{"compound": "Zr₄CN₃", "space_group": "Cmmm", "method": "PET-OMAD-S (machine-learned potential)", "volume [Å³ per atom]": 12.0}